Simulation summary

1. wurtzite (B4) ZnO with a bare (10-10) surface, F atom (bonded to Zn of the surface) of reacted NF3 (split into FN (on O) and 2 × F (on Zn)), θ = 0.75 nm⁻²: r2SCAN on r2SCAN+rVV10 geometries (remark: other products may be lower) ground-state partial charge on F from Bader analysis -0.68 e
2. TiO2(001) (anatase, hydroxylated, terminal OH at 4.7 nm⁻²), F atom (bonded to Ti of the surface) of intact adsorbed ClF3, θ = 0.78 nm⁻²: r2SCAN on r2SCAN+rVV10 geometries (remark: the real surface's full reconstruction is left out; partly dissociated, with a bond stretched by over 18%) ground-state partial charge on F from Bader analysis -0.62 e, Bader charge on core-ionised F, counting the hole's positive charge 0.01 e, change in adsorbate Bader electron population from the ground state to the core-hole state (overestimates electron transfer) 0.29